Within DFT-PBEsol, a (001) film of Ca4LaSe5 (about 15 Å thick ({100} on the underlying cubic axes)) is found to have a mean density of states in a window of roughly ±0.2 eV centred on E_F of 0.163 states/eV per atom. The (001) surface of Pt3Sn4 (space group C2/m) (film thickness 10.8 Å) was studied in r²SCAN+SOC, where its mean density of states in a window of roughly ±0.2 eV centred on E_F equals 0.474 states/eV per atom.